rhombohedral TaNbC2 in R-3m, neutral nitrogen at an interstitial site, 32-atom host supercell, chemical potentials taken from the elemental phases by PET-OMat-S (machine-learned potential) -> energy of formation 3.6 eV
hexagonal vanadium digermanide (VGe2) in P6_222, (0001)-oriented surface, slab thickness = 4.4 Å by DFT (PBEsol) -> average distance from each atom to its closest neighbor 2.501 Å, distance between the top and bottom atomic planes of the slab 2.467 Å, minimum distance between any two atoms 2.501 Å
orthorhombic FeCoN in Pmn2_1, (100)-oriented surface, slab thickness = 4.2 Å by DFT (PBE) -> magnetic moment 1.0 μ_B/atom
tetragonal SiGe in I-4m2, neutral silicon-on-germanium antisite defect (next to 2 Ge and 2 Si), biaxially strained by -0.8% in the (001) plane, cell of 30 atoms by DFT (PBEsol) -> mean outward displacement of first-shell atoms from the defect site -0.040 Å, maximum change in position of a host atom 0.040 Å
TaSi2C3 in P3m1 by DFT (PBEsol) -> V/N 12 Å³/atom
monoclinic Al4P2AsSb in Cm, (010)-oriented surface, slab thickness = 8.1 Å by HSE06 hybrid DFT -> theoretical band gap 1.8 eV
In2S3 in Cc, Mg substituting for In (4-fold site), 25% Mg by HSE06@PBE -> theoretical energy of the lowest unoccupied state relative to the highest occupied state 1.288 eV, M_tot per cell 1 Bohr magnetons, largest atomic spin magnetic moment 0.297 Bohr magnetons
scheelite-type bismuth orthoarsenate, neutral bismuth-site vacancy, 24-atom host supercell by PBE0 (remark: doubtful: the moment doesn't fit the electron count, so bands are partly filled on this k-mesh) -> theoretical width of the largest electronic gap close to EF 3.725 eV, theoretical energy of the lowest unoccupied state relative to the highest occupied state 0.000 eV, M_tot per cell 0.500 Bohr magnetons, largest atomic spin magnetic moment 0.160 Bohr magnetons
ZnGeN2 in R3m, (11-20) surface, 9.7 Å film by r2SCAN meta-GGA -> surface energy γ 1.3 J/m^2
pyrite-type nickel disulphide in Pa-3, (001)-oriented surface, slab thickness = 8.3 Å by DFT (PBE) -> surface energy γ 0.2 J/m^2
tetragonal Ni2HgSi in P4/mmm, (110)-oriented surface, slab thickness = 4.0 Å by DFT (PBE) -> surface energy γ 1.0 J/m^2
rhombohedral Na4O12I3Br in R3 by DFT (PBE) (remark: doubtful) -> mh* (harmonic average over directions) 2.694 m0